interstitial B at the coincidence interface of Si-terminated CoSi2(111) with Ru(0001), one solute atom per 0.86 nm², matched at 7:13 surface cells, rotated by 5.2°, Ru strained by 2% and 2%
functional: r2SCAN meta-GGA
remark: this method missed its lab check; an idealized interface, with no sites tried inside the Ru; it's nearly two separate defects in one place; on the faces it's nearly two separate defects; the conductor would break within itself first
effect of solute on work of separation, per solute atom, Rice-Wang (positive = cohesion-enhancing, negative = embrittling), CoSi2-side fracture surface carrying the solute: 0.40 eV
change in ideal work of separation per unit area on solute segregation, solute remaining on the CoSi2 surface: 0.07 J m-2

Si at the Σ17 (530)[001] symmetric tilt grain boundary in bcc W, one solute atom per 0.88 nm²
functional: DFT (PBEsol)
remark: only its sign in r2SCAN was checked against measurements
Rice-Wang change in cleavage work per impurity atom (negative when embrittling), impurity at its minimum-energy site on either cleaved surface: -1.65 eV

Ti substituting for Si at the coincidence interface of tetragonal MoSi2(110) with Si-terminated 3C-SiC(111), one solute atom per 0.71 nm², matched at 4:9 surface cells, rotated by 0.1°, SiC strained by -2% and -2.3%
functional: RPBE
remark: the same calculation in r2SCAN missed its lab check; an idealized interface, with no sites tried inside the SiC; includes a transfer of charge that parted faces wouldn't have
effect of solute on work of separation, per solute atom, Rice-Wang (positive = cohesion-enhancing, negative = embrittling), SiC-side fracture surface carrying the solute: 1.82 eV

H-segregated W(001)/TiN(001) coincidence interface, one impurity atom per 0.80 nm², near-coincidence match of 8:9 surface cells, in-plane rotation 45°, misfit accommodated by straining TiN -0.2% and -0.2%
functional: DFT (PBEsol)
remark: the same calculation in r2SCAN missed its lab check; an idealized interface, with no sites tried inside the TiN
Rice-Wang ΔW_sep per solute, solute retained on the cleaved W surface (< 0 embrittling): -0.63 eV

substitutional Al on Ta sites at the (10-11) twin boundary of WC-type TaN, solute concentration at the boundary of 1 atom/0.90 nm²
functional: r2SCAN meta-GGA
remark: not checked against measurements
Rice-Wang change in cleavage work per impurity atom (negative when embrittling), impurity at its minimum-energy site on either cleaved surface: -1.38 eV
ΔW_sep (solute at its lowest-energy fracture-surface site): -0.24 J m-2
ΔE_seg,surf vs substitutional site in bulk TaN, most stable site on either fracture surface, negative if bound: -2.41 eV

sulfur substituting for silicon at the coincidence interface of B20-structure CoSi(001) with ruthenium (0001), interfacial solute density of one atom per 0.96 nm², 5:15 surface cells in coincidence at 11.6°, ruthenium layer strained by 2.5% and -1.4%
functional: RPBE
remark: the same calculation in r2SCAN missed its lab check; an idealized interface, with no sites tried inside the Ru; the interface was relaxed in a higher electronic state; the host has moments that may be an artifact; the conductor would break within itself first
Rice-Wang ΔW_sep per solute, solute retained on the cleaved Ru surface (< 0 embrittling): -1.58 eV

substitutional Mn (for Al) at the NiAl/wurtzite-AlN (110)/(000-1) coincidence interface, AlN N-terminated, one impurity atom per 0.93 nm², near-coincidence match of 8:11 surface cells, in-plane rotation 12.4°, misfit accommodated by straining AlN 3.7% and -2.7%
functional: DFT (PBEsol)
remark: the same calculation in r2SCAN missed its lab check; an idealized interface, with no sites tried inside the AlN; the conductor would break within itself first; includes a transfer of charge that parted faces wouldn't have
effect of solute on work of separation, per solute atom, Rice-Wang (positive = cohesion-enhancing, negative = embrittling), AlN-side fracture surface carrying the solute: -0.83 eV

substitutional Cu on the Co sublattice at the Σ9 (221)[1-10] symmetric tilt boundary of CaF2-type CoSi2, solute concentration at the boundary of 1 atom/1.27 nm²
functional: r2SCAN meta-GGA
remark: not checked against measurements
Rice-Wang change in cleavage work per impurity atom (negative when embrittling), impurity at its minimum-energy site on either cleaved surface: -0.66 eV
ΔW_sep (solute at its lowest-energy fracture-surface site): -0.08 J m-2
ΔE_seg,surf vs substitutional site in bulk CoSi2, most stable site on either fracture surface, negative if bound: -0.71 eV

Zr at the coincidence interface of Rh(111) with β-Si3N4(0001), one solute atom per 1.56 nm², matched at 25:3 surface cells, rotated by 30°, Si3N4 strained by 2% and 2%
functional: r2SCAN meta-GGA
remark: this method missed its lab check; an idealized interface, with no sites tried inside the Si3N4; the host has moments that may be an artifact; the fracture surfaces are metastable
Rice-Wang ΔW_sep per solute, solute retained on the cleaved Rh surface (< 0 embrittling): 0.70 eV
ΔW_sep (solute on the Rh fracture surface): 0.07 J m-2

In solute atom in the Σ9 (114)/[1-10] symmetric tilt GB of face-centred cubic Cu, solute concentration at the boundary of 1 atom/1.08 nm²
functional: DFT (PBEsol)
remark: only its sign in r2SCAN was checked against measurements
Rice-Wang change in cleavage work per impurity atom (negative when embrittling), impurity at its minimum-energy site on either cleaved surface: -0.69 eV

Al substituting for Mo at the coincidence interface of tetragonal MoSi2(110) with Ti(0001), one solute atom per 0.71 nm², matched at 4:9 surface cells, rotated by 0.1°, Ti strained by 2.8% and 2.5%
functional: DFT (PBEsol)
remark: the same calculation in r2SCAN missed its lab check; an idealized interface, with no sites tried inside the Ti; the conductor would break within itself first
effect of solute on work of separation, per solute atom, Rice-Wang (positive = cohesion-enhancing, negative = embrittling), MoSi2-side fracture surface carrying the solute: -0.69 eV

Ru at the coherent interface of Ir(111) with Ru(0001), interfacial solute density of one atom per 0.77 nm², 1:1 surface cells in coincidence at 0°, ruthenium layer strained by 0.5% and 0.5%
functional: DFT (PBEsol)
remark: the same calculation in r2SCAN missed its lab check; an idealized interface, with no sites tried inside the Ru; the conductor would break within itself first
Rice-Wang ΔW_sep per solute, solute retained on the cleaved Ir surface (< 0 embrittling): -0.14 eV

C impurity at the Sigma 3 (112) symmetric tilt boundary about [1-10] in bcc Ta, solute concentration at the boundary of 1 atom/0.80 nm²
functional: DFT (PBEsol)
remark: only its sign in r2SCAN was checked against measurements
change in ideal work of separation per segregant atom, Rice-Wang thermodynamic model, segregant remaining at its as-fractured site (negative if embrittling): 0.49 eV

Al substituting for Mo at the coincidence interface of tetragonal MoSi2(110) with bcc Ta(110), one solute atom per 1.06 nm², matched at 3:7 surface cells, rotated by 24.7°, Ta strained by 1.4% and -3.1%
functional: DFT (PBEsol)
remark: the same calculation in r2SCAN missed its lab check; an idealized interface, with no sites tried inside the Ta; the conductor would break within itself first
effect of solute on work of separation, per solute atom, Rice-Wang (positive = cohesion-enhancing, negative = embrittling), MoSi2-side fracture surface carrying the solute: -1.38 eV

Cu on the Ni site at the coincidence interface between NiAl(110) and Si-terminated 3C-SiC(111), one impurity atom per 1.16 nm², near-coincidence match of 10:14 surface cells, in-plane rotation 10.9°, misfit accommodated by straining SiC 1.4% and -0.6%
functional: RPBE
remark: the same calculation in r2SCAN missed its lab check; an idealized interface, with no sites tried inside the SiC; includes a transfer of charge that parted faces wouldn't have
effect of solute on work of separation, per solute atom, Rice-Wang (positive = cohesion-enhancing, negative = embrittling), SiC-side fracture surface carrying the solute: 0.63 eV

interstitial O at the (111) twin boundary in MnP-type NiSi, one solute atom per 1.14 nm²
functional: r2SCAN meta-GGA
remark: not checked against measurements; the cut leaves faces that lie above the crystal's plain ones
Rice-Wang change in cleavage work per impurity atom (negative when embrittling), impurity at its minimum-energy site on either cleaved surface: -1.78 eV
ΔW_sep (solute at its lowest-energy fracture-surface site): -0.25 J m-2
free-surface segregation energy from its most stable form, which pushes one Ni off its site into an interstice, in bulk NiSi (negative if bound) (solute at its most stable site on either fracture surface): -3.75 eV